- cubic rubidium magnesium fluoride: DFT (PBEsol) isotropic Poisson ratio (VRH) 0.237, polycrystalline P-wave velocity 5.750 km s⁻¹, transverse elastic wave velocity in the polycrystal 3.377 km s⁻¹, elastic-constant Debye temperature TD 469.0 K
- zinc-blende CdSe in F-43m: DFT (PBE) isotropic Poisson ratio (VRH) 0.348, polycrystalline P-wave velocity 3.485 km s⁻¹, transverse elastic wave velocity in the polycrystal 1.684 km s⁻¹, elastic-constant Debye temperature TD 180.9 K [expt.: CdSe (P63mc): Poisson's ratio = 0.37, longitudinal speed of sound = 3.57 km/s (single crystal, low temperature, resonant Brillouin scattering), transverse speed of sound = 1.59 km/s, Debye temperature = 181 K]
- cubic perovskite SrNbO3 in Pm-3m: DFT (r2SCAN) isotropic Poisson ratio (VRH) 0.298, polycrystalline P-wave velocity 7.312 km s⁻¹, transverse elastic wave velocity in the polycrystal 3.922 km s⁻¹, elastic-constant Debye temperature TD 552.2 K
- potassium orthostannate (K₄SnO₄) in P4̄3m, No. 215: DFT (PBEsol) isotropic Poisson ratio (VRH) 0.456